DFT results

DFT (r2SCAN) run on olivine Mg2SiO4, (010) facet, a half layer of Mg termination above O finished: Mg surface-atom displacement along the outward normal, referenced to the slab center = -0.24 Å